When monoclinic LiMgTi3VN6 (space group C2, monoclinic) is calculated with DFT-r2SCAN, the bulk modulus is 219 GPa.

When monoclinic NaSrSnRuO6 (space group P2_1, monoclinic) is calculated with DFT-HSE06, the calculated band-gap energy is 1.77 eV.

When the (111) surface of La7Bi2Br6 (space group Fm-3m) is calculated with DFT-r2SCAN, the work function φ is 2.43 eV.

In the lab, Cu2O(SeO3) (P213) shows a saturation moment per atom of 0.151 μB (single crystal, 5 K, magnetometry). When monoclinic Cu2O(SeO3) (space group Cc, monoclinic) is calculated with r2SCAN+U, the magnetic moment is 0.00 μB per atom.